Computed values

BaY₄In₅ in P4/mmm, no. 123 by r2SCAN+SOC => V/N 28.5 Å³ per atom
Hg₂ZnTe₃ (010) in Cc, no. 9, 13.5-Å-thick slab by HSE06 => calculated minimum direct band gap 1.280 eV
Re₂SSe₂Te in P1̄, no. 2, atomically thin sheet, 2-layer slab by PET-OMat-S+D3(BJ) (machine-learned potential) => cleavage energy Ecl 0.52 J/m²
NiAuIn₂ (101̄0) in P3̄m1, no. 164, 10.8-Å-thick slab by PBEsol => DOS within ~0.2 eV of EF 0.477 states/eV per atom
Sc₄FeBi (001) in C2/c, no. 15, 7.7-Å-thick slab by PBEsol => work function Φ 3.32 eV
SrY4In5 in P4/mmm by HSE06 (remark: doubtful: it includes the strain energy of another functional's geometry) => enthalpy of formation -0.56 eV atom⁻¹
LaNiCuSi₂ in P4/nmm, no. 129 by PET-OMat-S (machine-learned potential) => enthalpy of formation -0.69 eV atom⁻¹
Mn₂FePt₃Ni₆ in P4/mmm, no. 123, Cu substitutional on Ni (next to 4 Mn, 4 Ni and 4 Pt), 1 out of 24 by PBEsol => DOS within ~0.4 eV of EF 0.903 states/eV per atom, spin polarization near EF -6.22 %, net spin magnetization integrated over the cell 57.47 μ_B, maximum spin magnetic moment on a single atom 3.396 μ_B
Hf4Zr8AgAu3 in I4/mmm by SevenNet-l3i5 (machine-learned potential) => compression modulus 106 GPa
CdI2 in P-3m1, Zn substituting for Cd (site 3 of 3), 1 in 12 by MS-B86bl (remark: doubtful: it includes the strain energy of another functional's geometry) => substitution energy E_sub 0.50 eV
CaY₄Rh₅ (110) in P4/mmm, no. 123, 7.2-Å-thick slab by HSE12s => work function Φ 3.65 eV
CdZnSe₂ (100) in Pmn2₁, no. 31, 8.2-Å-thick slab by SCAN (remark: doubtful: it includes the strain energy of another functional's geometry) => specific surface energy 0.31 J/m²
Pb₆S₄SeTe in Cm, no. 8, neutral Te on the S site (site 2 of 4), supercell size: 36 atoms by rVV10 => calculated largest spacing between adjacent energy levels near the Fermi level 0.765 eV, calculated energy gap between occupied and unoccupied states 0.765 eV
CrAlSe₃ in P2₁/m, no. 11 by PBEsol+U+SOC => calculated band-gap energy 0.67 eV
Ba₄Mg₄Pb₃Ge in I4mm, no. 107 by r2SCAN => DOS within ~0.4 eV of EF 0.157 states/eV per atom, polycrystalline shear modulus in the Voigt-Reuss-Hill approximation 21.76 GPa, Young's modulus E in the Hill approximation 53.01 GPa, mixing enthalpy with respect to P4/nmm BaMgPb and P4/nmm BaMgGe 11.90 meV per atom, ν_VRH 0.218, aggregate compressional wave velocity VP 3.271 km s⁻¹
Sc5Ru4Au in P4/mmm, (110) surface, 4.5 Å film by r2SCAN-L => work function Φ 3.33 eV
MnFe₄CoNi₂ in P2/m, no. 10 by PBEsol (remark: doubtful) => lattice parameter a 4.293 Å, b lattice parameter 2.456 Å, cell length c 8.169 Å
BaCa4Te2Se3 in Cm by r2SCAN => V/N 30.8 Å³ per atom
B2NP in P-4m2, (100) surface, 13.0 Å film by PBEsol+D3(BJ) => VBM depth below vacuum 4.83 eV
NiCu₆ (001) in C2/m, no. 12, 15.0-Å-thick slab by r2SCAN => calculated band-gap energy 0.00 eV
Al2SiS in I-42d by LDA => hole conductivity effective mass (directional harmonic mean) 0.587 m_e
Fe₆NiPtN₂ in Fm3̄m, no. 225 by r2SCAN => DOS within ~0.4 eV of EF 0.723 states/eV per atom, spin polarization near EF -76.28 %, polycrystalline shear modulus in the Voigt-Reuss-Hill approximation 63.36 GPa, Young's modulus E in the Hill approximation 172.9 GPa, maximum spin magnetic moment on a single atom 2.799 μ_B, mixing enthalpy with respect to Pm3̄m Fe₃PtN and Pm3̄m Fe₃NiN 4.763 meV per atom
Sc₂Se₃ in Pnma, no. 62 by r2SCAN0 => calculated band-gap energy 1.86 eV; vs lab value: Sc2Se3 (Fddd): band gap = 2.13 eV
Ge4SSe3 in Cmc21, sheet, 1 layer by HSE06 => CBM effective mass 0.18 m_e